* TaNbCN in P3m1, -1.2% biaxial strain in the (10-10) plane: PET-MAD-S 1.6 (machine-learned potential) strain energy 3.279 meV/atom, ⟨σ∥⟩ (tension positive) -3.245 GPa
* ZrTi3Si4 in Pm, monoclinic, +0.75% (001) biaxial strain: DFT-PBEsol lattice constant a 5.094 Å, length of lattice vector b 3.688 Å, unit cell dimension c 6.554 Å, ρ 4.682 g cm⁻³, average nearest-neighbour interatomic distance 2.508 Å, smallest first-neighbour distance of silicon 2.411 Å
* Ta6BSi2 in P-62m, hexagonal: PET-OMat-S (machine-learned potential) (remark: without LO-TO splitting) maximum zone-center phonon frequency (no LO-TO splitting) 617 1/cm
* Nb3WCo12 in P4/mmm, tetragonal: DFT (r2SCAN) electronic density of states near the Fermi level (within about 0.4 eV) 0.821 states/eV per atom